Calculated properties

Task: estimate the r²SCAN result for ErCo2B2 (space group I4/mmm, tetragonal) (remark: 4f moments left out).
Answer: magnetic moment 0.0 μ_B/atom

Task: estimate the HSE06 result for La3O4I (space group P4/mmm, tetragonal).
Answer: calculated bandgap 4.0 eV

Task: estimate the BEEF-vdW result for Cs3BiV2O8 (space group P-3m1, trigonal).
Answer: ΔHf -2.2 eV/atom

Task: estimate the r2SCAN+rVV10 result for RbIn3Br4(0 0 1) (space group Pmmn, orthorhombic).
Answer: valence band maximum below the vacuum level 5.3 eV